Calculated properties

When Mg2SSe in P-4m2 is calculated with TM, the formation energy is -0.97 eV/atom.
We ran PBEsol on trigonal Ga₃InN₃As in P3m1 and found that its formation energy is -0.14 eV/atom.
We ran r2SCAN on V₂CP MAX phase in P6₃/mmc and found that its formation energy is -0.81 eV/atom.
When hexagonal SnZr₆Zn in P-6m2 is calculated with LDA (remark: doubtful: it includes the strain energy of another functional's geometry), the formation energy is -0.28 eV/atom.